Calculated properties

| Crystal | Space group | Method | Theoretical band gap [eV] |
|---|---|---|---|
| In₇P₂As₂Sb₃ | I-4m2 | AM05 | 0.00 |
| InGaSb2P4 | Amm2 | r2SCAN meta-GGA | 0.00 |